Calculated properties

SevenNet-l3i5 (machine-learned potential) gives a Ge substitutional on Sn in orthorhombic perovskite cadmium metastannate (on 1 of 8 sublattice sites) a substitution energy of 0.49 eV.